Calculated properties

Compound, Symmetry, System, Method, Result
PdCoIn₄, P4/mmm, -, r2SCAN, elastic stiffness coefficient c33 137.7 GPa; elastic stiffness coefficient c44 33.29 GPa; Voigt-Reuss-Hill Poisson ratio ν_VRH 0.339; aggregate compressional wave velocity VP 4.071 km s⁻¹; transverse sound velocity vt of the polycrystalline aggregate 2.010 km s⁻¹; Debye temperature from elastic wave velocities 245.2 K
IrSiTe, P2₁/c, -, HSE06, average volume per atom 19 A^3/atom
ordered Hf₀.₅Ti₀.₅PtSe₄, C2, -, HSE06+D3(BJ), calculated widest DOS gap near the Fermi level EF 1.047 eV; calculated gap between the highest occupied and lowest unoccupied levels 1.047 eV
SrScAgTe3, P21/m, "Cu substituting for Ag, 1 in 4", PBEsol, calculated widest DOS gap near the Fermi level EF 0.213 eV; calculated gap between the highest occupied and lowest unoccupied levels 0.213 eV